Computed values

| Crystal | Method | Remark | H_TS − H_reactants at 298 K, single step [kJ/mol] |
|---|---|---|---|
| gas-phase reaction Te(NHtBu)2 → Te(NH2)(NHtBu) + Me2C=CH2 | r2SCAN-D4//PBE0-D3(BJ) | not checked against measurements | 235.3 |